Relaxed structures from a DFT study of Zn on Ga's site next to a vacancy of P in GaP (F-43m)

They can include metastable forms and reference structures, such as a clean host or a free molecule. Learned potentials proposed many of the starting structures, and made any amorphous part.

A periodic cell (Ga127P127Zn, charge -1, net moment 1 μB), relaxed in r2SCAN:
255
Lattice="-10.9039 10.9039 10.9039 10.9039 -10.9039 10.9039 10.9039 10.9039 -10.9039" pbc="T T T"
P 9.543 12.262 -9.54
Ga 10.91 8.179 -8.175
Ga 8.176 10.904 -8.173
P 12.271 6.816 -6.813
P 9.541 9.541 -6.812
P 6.813 12.265 -6.807
Ga 10.907 5.454 -5.452
Ga 8.175 8.174 -5.454
Ga 5.444 10.908 -5.438
Ga 10.893 10.911 -5.44
Ga 8.171 13.631 -5.436
P 9.54 6.814 -4.089
P 6.808 9.529 -4.092
P 12.26 9.545 -4.082
P 4.091 12.28 -4.07
P 9.531 12.267 -4.072
Ga 5.445 2.728 -2.729
Ga 10.907 2.732 -2.729
Ga 8.175 5.451 -2.728
Ga 13.63 5.454 -2.73
Ga 5.439 8.17 -2.729
Ga 10.897 8.181 -2.719
Ga 2.726 10.903 -2.723
Ga 8.152 10.899 -2.715
Ga 5.455 13.64 -2.681
Ga 2.83 16.338 -2.62
P 6.811 1.37 -1.363
P 12.274 1.372 -1.365
P 4.066 4.093 -1.383
P 9.541 4.091 -1.363
P 14.998 4.091 -1.368
P 6.81 6.81 -1.366
P 12.267 6.814 -1.363
P 4.077 9.525 -1.363
P 9.535 9.539 -1.357
P 6.782 12.246 -1.356
P 1.388 12.28 -1.349
P 1.387 17.71 -1.345
P 4.26 15.034 -1.193
Zn 8.36 13.429 -0.182
Ga 5.456 0.002 0.007
Ga 10.911 0.015 0
Ga 16.358 0.003 -0.001
Ga 2.719 2.728 -0.006
Ga 8.177 2.73 0.001
Ga 13.637 2.731 -0.001
Ga 19.082 2.722 -0.003
Ga 5.44 5.449 -0.009
Ga 10.906 5.451 0.003
Ga 2.713 8.166 -0.008
Ga 8.174 8.173 0.003
Ga 0.013 10.907 -0.003
Ga 5.44 10.89 0.002
Ga 10.892 10.899 0.026
Ga 2.783 13.638 0.014
Ga 0.015 16.35 0.012
P 6.814 -1.363 1.363
P 12.255 -1.365 1.364
P 17.718 -1.363 1.364
P 4.084 1.37 1.362
P 9.541 1.37 1.367
P 14.991 1.361 1.365
P 1.355 4.088 1.361
P 6.813 4.093 1.365
P 12.271 4.089 1.366
P 17.718 4.084 1.364
P 4.082 6.809 1.36
P 9.543 6.81 1.368
P 1.361 9.533 1.361
P 6.812 9.53 1.365
P 12.27 9.529 1.369
P 9.533 12.246 1.395
P -1.358 12.266 1.361
P 4.107 12.258 1.379
P 1.383 14.991 1.368
P -1.358 17.72 1.363
Ga 5.546 13.698 2.632
Ga 16.351 -2.724 2.728
Ga 2.716 0.013 2.729
Ga 8.17 0.002 2.722
Ga 13.622 -0.003 2.728
Ga -0.009 2.73 2.73
Ga 5.45 2.729 2.728
Ga 10.906 2.728 2.732
Ga 16.355 2.723 2.732
Ga 2.721 5.45 2.725
Ga 8.186 5.449 2.737
Ga 13.636 5.449 2.733
Ga -2.732 5.452 2.73
Ga -0.004 8.176 2.724
Ga 5.453 8.171 2.725
Ga 10.907 8.17 2.738
Ga -2.725 10.907 2.723
Ga 2.735 10.901 2.723
Ga 8.176 10.89 2.738
Ga 0.012 13.632 2.721
Ga 2.747 16.356 2.74
Ga 5.425 -2.699 2.752
P 9.532 -1.364 4.082
P 14.984 -1.363 4.094
P 4.073 -1.333 4.105
P 1.352 1.37 4.095
P 6.816 1.37 4.093
P 12.267 1.366 4.096
P -1.371 4.09 4.096
P 4.086 4.09 4.092
P 9.56 4.093 4.111
P 14.996 4.087 4.099
P -4.092 6.817 4.095
P 1.359 6.813 4.089
P 6.817 6.809 4.095
P 12.277 6.808 4.103
P -1.364 9.544 4.086
P 4.089 9.531 4.089
P 9.541 9.525 4.101
P -4.091 12.265 4.09
P 1.368 12.264 4.085
P 6.798 12.258 4.07
P -1.359 14.995 4.083
P 4.108 14.971 4.069
Ga 8.162 -2.752 5.414
Ga 13.609 -2.735 5.443
Ga 10.897 -0.004 5.449
Ga 0.003 10.908 5.447
Ga 5.455 10.901 5.442
Ga -2.725 13.635 5.445
Ga 2.739 13.631 5.438
Ga 8.164 13.638 5.395
Ga 5.438 16.356 5.431
Ga 2.72 -2.718 5.457
Ga 5.448 0.013 5.462
Ga 2.721 2.73 5.457
Ga 8.184 2.728 5.459
Ga 13.633 2.725 5.468
Ga -5.444 5.447 5.468
Ga 5.452 5.45 5.457
Ga 10.94 5.445 5.492
Ga -0.004 5.456 5.456
Ga -2.726 8.185 5.453
Ga 2.726 8.175 5.451
Ga 8.186 8.166 5.464
Ga -5.454 10.901 5.459
Ga 10.901 10.903 5.452
P 4.087 -4.088 6.81
P 9.522 -4.098 6.791
P 14.979 -4.095 6.805
P 6.814 -1.372 6.799
P 12.262 -1.364 6.813
P 4.082 1.37 6.826
P 9.549 1.366 6.821
P -4.087 4.09 6.834
P 1.36 4.091 6.818
P 6.816 4.088 6.822
P -6.799 6.808 6.84
P -1.363 6.827 6.811
P 4.089 6.813 6.818
P 9.552 6.806 6.831
P -4.09 9.539 6.826
P 1.367 9.546 6.811
P 6.816 9.533 6.817
P -1.361 12.276 6.807
P 4.093 12.264 6.81
P -4.093 14.993 6.811
P 1.367 14.992 6.81
P 6.81 14.991 6.794
P 12.325 4.097 6.875
Ga 13.59 -5.459 8.141
Ga 8.165 -5.458 8.162
Ga 5.449 -2.725 8.172
Ga 10.891 -2.736 8.159
Ga 2.713 0.007 8.188
Ga 8.177 -0.007 8.169
Ga -0.016 2.748 8.193
Ga 5.448 2.73 8.186
Ga 10.923 2.725 8.189
Ga 8.183 5.447 8.189
Ga -2.718 5.468 8.187
Ga 2.722 5.456 8.182
Ga -5.437 8.162 8.209
Ga 0.003 8.187 8.175
Ga 5.454 8.176 8.182
Ga 10.922 8.168 8.19
Ga -8.175 10.9 8.184
Ga -2.726 10.919 8.17
Ga 2.73 10.908 8.175
Ga 8.181 10.907 8.165
Ga 5.457 13.632 8.166
P 9.533 -6.818 9.532
P 6.815 -4.088 9.536
P 12.25 -4.098 9.529
P 4.086 -1.363 9.54
P 9.545 -1.363 9.535
P 6.814 1.358 9.539
P -1.371 4.121 9.549
P 4.082 4.09 9.549
P 9.55 4.086 9.549
P 1.366 6.827 9.54
P 6.815 6.812 9.547
P -6.808 9.54 9.549
P 4.091 9.544 9.542
P 9.546 9.541 9.537
P -1.349 9.574 9.527
P 6.816 12.266 9.536
P 1.345 1.364 9.551
P -4.067 6.809 9.576
Ga 5.456 -5.452 10.902
Ga 10.892 -5.457 10.898
Ga 2.728 -2.73 10.906
Ga 8.178 -2.724 10.9
Ga 5.447 0 10.905
Ga 2.71 2.727 10.91
Ga 8.18 2.722 10.903
Ga -0.01 5.468 10.895
Ga 5.447 5.452 10.91
Ga -8.14 8.152 10.92
Ga -2.699 8.205 10.877
Ga 2.724 8.185 10.904
Ga 8.181 8.18 10.904
Ga -10.896 10.897 10.904
Ga -5.102 5.41 11.249
P -1.398 6.809 12.244
P 4.093 -4.092 12.269
P 9.534 -4.092 12.266
P 6.813 -1.363 12.267
P 4.081 1.361 12.269
P 1.343 4.09 12.264
P 6.814 4.084 12.267
P -6.769 6.795 12.293
P 4.083 6.817 12.27
P -9.525 9.532 12.267
Ga -3.071 5.411 13.28
Ga 5.449 -2.724 13.635
Ga 2.712 0.004 13.637
Ga -0.045 2.736 13.627
Ga 5.446 2.723 13.631
Ga 2.71 5.447 13.622
Ga 8.179 5.452 13.625
Ga -0.032 8.162 13.614
P -1.534 4.13 14.821
P -4.115 6.795 14.946
P 4.083 -1.363 15.001
P 1.343 1.376 14.99
P 4.079 4.087 14.989
P 1.337 6.808 14.977
P 6.812 6.812 14.989
Ga -0.107 5.434 16.251
Ga 5.444 5.449 16.349
Ga 2.734 -2.735 16.376
Ga 2.71 2.725 16.352
P 1.365 -1.364 17.724
P -1.377 1.376 17.693
P 4.081 1.366 17.719
P 1.302 4.097 17.66
Ga -0.012 2.725 19.062
P 1.356 1.366 20.436
